Simulation summary

r2SCAN predicts that tetragonal ZnBeO2 (#92) has a volume of 9.3 Å³/atom.
r2SCAN predicts that orthorhombic IrIn2 (#70) has a volume of 20.0 Å³/atom.